Within r2SCAN, an O atom (neighbours In at 2.06 Å (which has 5 O), Zn at 2.07 Å (4 O), In at 2.13 Å (5 O), In at 2.30 Å (6 O); 2.76 Å from the defect) at interstitial H (charge -1; as H on metal; nearest metals Zn at 1.7 Å, Zn at 1.8 Å, In at 2.4 Å, In at 3.2 Å and Ga at 3.2 Å) in amorphous multicomponent oxide with In, Ga and Zn cations in a mole ratio of 4:2:3 (remark: not checked against measurements; a learned potential made the glass; usually not the lowest form at this charge; includes a lasting rearrangement of the glass; without the cell's charged background, about 0.2 eV higher per unit of positive charge; with the core hole its sign may differ) is found to have a ΔEB(O 1s, initial state) with respect to the pristine-film O average of -0.17 eV and an O 1s BE shift (initial state only, same atom, defective minus pristine) of -0.75 eV. the gas-phase reaction [Zn(OtBu)2]2 → 2 Zn(OtBu)2 was studied in a collision-limit estimate on ωB97M-V//PBE0-D3(BJ) (remark: not checked against measurements), where its common logarithm of an upper bound on the high-pressure-limit rate constant in s⁻¹ at 200 °C equals 0.8, its common logarithm of an upper bound on the high-pressure-limit rate constant in s⁻¹ at 300 °C equals 4.3 and its common logarithm of an upper bound on the high-pressure-limit rate constant in s⁻¹ at 400 °C equals 6.8. Within PBEsol ΔSCF on r2SCAN+rVV10 geometries, a surface Ti atom (bonded to 5 N, and to Cl of the adsorbate; level with the adsorbate-free surface's top heavy atom; one of 4 alike) beside intact adsorbed ZrCl4 on bare (100) face of TiN (θ = 0.86 nm⁻²) (remark: its lab check passed, but had no case like this; its calibration, in a metal, may not carry over) is found to have a Ti 2p3/2 core-level binding energy (CLBE, Fermi-level reference, aligned to one measured peak) of 454.82 eV. Within optB88-vdW//rev-vdW-DF2, SiF3 on Si-terminated h-MoSi2(10-11) (remark: the same calculation in rev-vdW-DF2 missed its lab check) is found to have a formation energy w.r.t. HF(g) + SiH4(g) + H2(g) of -4.57 eV. An O atom (bonded to 2 In and 2 Ga; 3.30 Å from the defect) at interstitial H (charge -1; as a hydroxyl; nearest metals Ga at 2.5 Å, In at 2.5 Å, Ga at 2.6 Å, Ga at 3.0 Å and Ga at 3.0 Å) in amorphous In-Ga-Zn oxide (In:Ga:Zn = 2:3:1) was studied in r2SCAN (remark: not checked against measurements; a learned potential made the glass; it may ionize in a larger cell; metals trap two of the electrons, and in HSE06 such forms are almost never as stable as charge +1; without the cell's charged background, about 0.2 eV higher per unit of positive charge; with the core hole its sign may differ), where its ΔEB(O 1s, initial state) with respect to the pristine-film O average equals 0.04 eV and its O 1s BE shift (initial state only, same atom, defective minus pristine) equals 0.06 eV. Within PBEsol + a wind-force scattering model, the exchange of a solute Ge atom with a neighboring Rh vacancy in cubic Rh (space group #225) (hop length 2.69 Å, hop vector (0, 0.5, 0.5) in units of the lattice vectors a, b, c) (remark: the same calculation in r2SCAN missed its lab check; its sign is often wrong in transition metals) is found to have an electromigration wind-force coefficient K, Z*_wind × ρ, with j parallel to the jump vector (negative = force in the direction of electron flow) of 60 micro-ohm cm. Within PBE0-D3(BJ)//ωB97X-D3(BJ), gas-phase dissociative electron capture by [SnF4(thf)] producing [SnF4]⁻ and neutral tetrahydrofuran (thf: tetrahydrofuran) (remark: not checked against measurements) is found to have a thermodynamic energy threshold E_thr at 0 K of -1.51 eV. the uncharged aqueous species [Ge(OH)2(H2O)] (trigonal-pyramidal geometry, singlet state) was studied in B3LYP-D4/C-PCM with 12 explicit outer waters, where its mean Ge–O(hydroxido) bond length equals 1.875 Å, its mean Ge–O(water) bond distance equals 2.106 Å, its mean number of hydrogen bonds accepted from the solute by outer-shell water molecules equals 3.5 and its average number of H-bonds accepted from outer-shell waters equals 3.5. Ba-substituted polar orthorhombic Hf0.5Zr0.5O2 with Ba on 3.12% of cation sites and 1.56% of the O sites vacant to compensate it (ε_biax = +1%, (001) film, one Zr16Hf15BaO63 SQS, monodomain, axes: 1 long, 3 along P (P = 0 in fluorite)) was studied in r2SCAN (remark: not checked against measurements), where its stiffness tensor element c11 equals 283 GPa, its stiffness tensor element c22 equals 353 GPa, its stiffness tensor element c33 equals 354 GPa, its stiffness tensor element c23 equals 110 GPa, its stiffness tensor element c13 equals 79 GPa and its stiffness tensor element c12 equals 94 GPa. Within RPBE//PBE0-D3(BJ), the gas-phase reaction AlH2Cp → AlH + CpH (remark: the same calculation in ωB97M-V missed its lab check on main-group barriers; a bond opens before this saddle, over an unknown barrier) is found to have a ΔH‡(298 K), single step of 184.3 kJ/mol. Within LAK on r2SCAN geometries, an O atom (bonded to 2 In and 2 Zn at 2.01 to 2.29 Å) in amorphous indium zinc oxide with an atomic In:Zn ratio of 1:3 (defect-free quenched configuration #4) (remark: such values missed their lab check; a learned potential made the glass) is found to have a ¹⁷O NMR quadrupolar coupling parameter C_Q of 3.12 MHz. Within r2SCAN-D4/SMD//B3LYP-D4, the aqueous [Si(OH)3(SiH2BH3)]⁻ → [Si(OH)3(OSiH2BH3)]⁻ conversion by CH3C(O)OOH with release of CH3COOH (undissociated species, c = 1 mol/L, pure H2O as implicit solvent only) (remark: checked against only a few measurements) is found to have a free energy of reaction ΔGr (T = 25 °C) of -530.3 kJ/mol. One impact of a neutral 15 eV Ar atom on fluorinated (-111) facet of m-HfO2 carrying 18.3 F per nm² (incident along the normal, on a line that passes 1.14 Å from F 1.0 Å above the top and 1.30 Å from Hf 0.5 Å below the top, slab at 0 K, at the moment of the greatest force on the projectile) was studied in PBEsol on r2SCAN geometries (remark: not checked against measurements; one trajectory, not a mean), where its E_pot − E_pot(slab at rest, projectile at ∞) equals 3.61 eV. Within rev-vdW-DF2, an ordered monolayer of the phosphonic acid C11H23O3P (R-PO(OH)2 → RPO3H* + ½ H2, R = undec-10-enyl) on bare Mo(110) substrate (remark: not checked against measurements; a small difference, which magnifies errors) is found to have a grafting energy per additional molecule between grafting densities of 3.58 and 4.09 nm⁻² (negative = favourable) of -4.1 eV and a grafting energy per additional molecule between grafting densities of 4.09 and 4.77 nm⁻² (negative = favourable) of -4.6 eV. Within r2SCAN with HSE06 band edges, Na(Pb) in tetragonal PbTiO3 (space group #99) (optimal growth conditions for doping, Na at -2.38 eV and Pb at -1.43 eV on a chemical-potential scale where the pure elements are 0) (remark: not checked against measurements) is found to have a ΔEf(q = -1) with the Fermi energy at the VBM of 1.31 eV and a formation energy for EF in the middle of the band gap of -0.21 eV. Within PBEsol + transition-state theory with r2SCAN vibrations, Ca vacancy in Al4Ca (space group I4/mmm) (remark: the same calculation in r2SCAN missed its lab check on diffusion in compounds; a lower path may exist) is found to have a log10 of the defect diffusivity in the basal plane in cm²/s at 300 °C of -24.7.